Computed values

Q: What does r2SCAN meta-GGA give for vanadium on the Dy site in Dy2O3 (dysprosium oxide) (space group Ia-3, cubic) (24d site, 6-fold O coordination, mean distance 2.28 Å)?
A: The number of unpaired electrons outside 4f shells in charge state +2 is 0.0, the number of unpaired electrons outside 4f shells in charge state +1 is 1, the number of unpaired electrons outside 4f shells in charge state 0 is 2 and the number of unpaired electrons outside 4f shells in charge state -1 is 3.

Task: estimate the r2SCAN meta-GGA result for Er on the Hf site in ordered Hf0.5Zr0.5O2 (space group P2_1, monoclinic) (ordered phase of the alloy).
Answer: number of unpaired electrons outside 4f shells in charge state +1 0.0, number of unpaired electrons outside 4f shells in charge state 0 1 and number of unpaired electrons outside 4f shells in charge state -1 0.0